Calculated properties

HfO2 [Pca21] was studied in r2SCAN, where its ∂Pa/∂T at constant strain at 300 K equals 4.7 MPa/K, its temperature derivative of thermal pressure in the b direction at 300 K equals 4.4 MPa/K and its thermal pressure slope ∂Pth/∂T along c at 300 K equals 4.3 MPa/K.
Within r2SCAN, AgCu2SbS4 [I-42m] is found to have a ∂Pa/∂T at constant strain at 300 K of 2.2 MPa/K, a temperature derivative of thermal pressure in the b direction at 300 K of 2.2 MPa/K and a thermal pressure slope ∂Pth/∂T along c at 300 K of 2.0 MPa/K.
GdAlO3 perovskite [Pnma] was studied in r2SCAN, where its ∂Pa/∂T at constant strain at 300 K equals 2.8 MPa/K, its temperature derivative of thermal pressure in the b direction at 300 K equals 4.5 MPa/K and its thermal pressure slope ∂Pth/∂T along c at 300 K equals 5.0 MPa/K.
paratellurite (tellurium dioxide) was studied in r2SCAN, where its ∂Pa/∂T at constant strain at 300 K equals 2.0 MPa/K, its temperature derivative of thermal pressure in the b direction at 300 K equals 2.0 MPa/K and its thermal pressure slope ∂Pth/∂T along c at 300 K equals 1.3 MPa/K.